Simulation summary

## trigonal Cd₂SSe (112̄0) surface (P3m1), 8.4 Å film
rVV10 results
electron affinity: 4.45 eV

## WMo3O12 (Amm2)
HSE06 results
computed E_gap: 1.14 eV

## orthorhombic aluminum orthoniobate (Cmmm), neutral V_Al, under +2% of biaxial strain in the (001) plane ({001} on the underlying tetragonal axes), 24-atom cell
SCAN results
M_tot per cell: 3 Bohr magnetons
maximum local spin moment: 0.464 Bohr magnetons

## RuSeTe (Pmn21), (100) surface, 3.9 Å film
PBE results
work function Φ: 4.78 eV

## orthorhombic MgZnO₂ (010) surface (Cmmm), 15.4 Å film
rSCAN results
work function Φ: 5.22 eV

## trigonal Ti₃Mo₃C₂P₄ (P3̄m1), neutral Tiᵢ, 48-atom cell, from the pure elements
PET-OMAD-S (machine-learned potential) results
defect formation enthalpy ΔH_f: 2.84 eV

## trigonal Hf₃ZrS₄Se₄ (P3m1), 2D slab, 1 layer
PBE0@PBE results
VBM depth below vacuum: 6.55 eV

## monoclinic FeMoSi₂ (100) surface (P2₁), 9.3 Å film
vdW-DF-cx results
work function Φ: 4.03 eV

## chalcopyrite silver aluminum ditelluride
HSE06@PBE results
computed minimum direct band gap: 2.148 eV
experiment: band gap 2.27 eV (chalcopyrite, 300 K)

## Co (Fm-3m), neutral N interstitial, 27-atom cell
PBEsol results
maximum host-atom displacement: 0.083 Å

## tetragonal niobium monoarsenide (I4₁md)
PBE results
E_form: -0.68 eV atom⁻¹

## NiP3 (Im-3), neutral Ni vacancy, 32-atom cell, Ni-rich
LDA results
remark: doubtful: it includes the strain energy of another functional's geometry
defect formation enthalpy ΔH_f: 3.01 eV

## MoRu3 (Fm-3m)
LDA results
near-Fermi-level density of states (DOS, window half-width ≈ 0.4 eV): 1.894 states/eV per atom
maximum local spin moment: 0.000 Bohr magnetons

## orthorhombic Na₂ZnGeO₄ (110) surface (C222₁), 10.9 Å film
HSE06@PBE results
computed E_gap: 4.39 eV

## IrO2 (P42/mnm), (100) surface, 6.7 Å film
PBE results
remark: doubtful: it includes the strain energy of another functional's geometry
surface energy: 2.03 J/m^2

## tetragonal LiAgF₂ (110) surface (I4̄2d), 5.5 Å film
HSE06@PBE results
VBM depth below vacuum: 7.66 eV

## tetragonal Pb₃STe₂ (100) surface (I4/mmm), 8.9 Å film
r2SCANh results
electron affinity: 3.77 eV

## tetragonal YCo₂Ge₂ (100) surface (I4/mmm), 5.9 Å film
PBEsol results
average nearest-neighbor distance: 2.401 Å
extent of the slab's atomic coordinates along the surface normal: 4.142 Å
shortest interatomic distance: 2.220 Å

## cubic Zr₂HO₃ (Pn3̄m)
MACE-MPA-0 (machine-learned potential) results
E_form: -2.68 eV atom⁻¹

## monoclinic Ti₃MoSi₂C₆ (100) surface (C2), 4.8 Å film
r2SCAN+D3(BJ)-ATM results
work function Φ: 4.24 eV

## α-CdSO4 (Pmn21), (100) surface, 13.0 Å film
LDA results
VBM depth below vacuum: 7.90 eV

## orthorhombic IrCuAl₂ (110) surface (Cmme), 6.5 Å film
r2SCAN results
work function Φ: 4.82 eV

## hexagonal carborundum (P6̄m2)
HSE06 results
computed E_gap: 2.42 eV
experiment: SiC (α, P63mc): band gap 3.0 eV (300 K)

## HfTiGe2O8 (Immm)
PET-OMat-S (machine-learned potential) results
energy relative to the composition-weighted average of TiGeO₄ and HfGeO₄ in their Cmmm forms: 3.677 meV per atom

## orthorhombic Ni₄GeSi (Pmn2₁)
PBEsol results
cell parameter a: 3.744 Å
cell parameter along the b axis: 4.996 Å
cell parameter along the c axis: 7.091 Å
calculated density: 8.401 g/cm^3
average nearest-neighbor distance: 2.326 Å
shortest interatomic distance: 2.301 Å

## ZrTiN2 (P-6m2)
PBEsol results
remark: doubtful
⟨v_F⟩: 4.303 10⁵ m/s

## tetragonal MgAg₃ (100) surface (I4/mmm), 4.1 Å film
r2SCAN results
remark: doubtful: it includes the strain energy of another functional's geometry
surface energy: 1.03 J/m^2

## In4O3Te3 (P1), neutral H interstitial, 30-atom cell
r2SCAN results
near-Fermi-level density of states (DOS, window half-width ≈ 0.4 eV): 0.181 states/eV per atom

## WMoGe₂Si₂, (100) slab, about 8 Å thick (on the ordered crystal's own axes), with Hf for the outermost Ge
LDA (VWN) results
computed E_gap: 0.00 eV

## YRe2 (P63/mmc), (10-10) surface, 9.4 Å film
PBE results
average nearest-neighbor distance: 2.728 Å
extent of the slab's atomic coordinates along the surface normal: 8.002 Å
shortest interatomic distance: 2.484 Å

## rhombohedral Zn₂Ga₃AlO₈ (R3̄m), neutral Ga_Zn, 28-atom cell, from the pure elements
PBEsol results
defect formation enthalpy ΔH_f: 1.10 eV

## gallium monophosphide, (112̄0) slab, about 8 Å thick, with As for the outermost P
PBEsol results
electron affinity: 3.79 eV